DFT results

* MgCdZn2Te4 (I-4): r2SCAN density 5.14 g/cm³, E_compound − E_competing phases 10 meV per atom, cohesive energy Ec 2.53 eV atom⁻¹
* Li2ZnF4 (P4122): r2SCAN shear modulus G 30 GPa, Young's modulus E 78 GPa
* Sc3As2S (Immm): r2SCAN elongation of the Wulff shape 1.02, equilibrium morphology flatness 1.002, weighted surface energy γ̄ (Wulff shape) 0.70 J/m^2, E_f of a 5 nm nanoparticle -1.670 eV atom⁻¹, sphericity (Wulff construction) 0.81
* CdAlSbTe (Pca21): r²SCAN+rVV10 density 5.11 g/cm³, E_compound − E_competing phases 10 meV per atom, cohesive energy Ec 2.96 eV atom⁻¹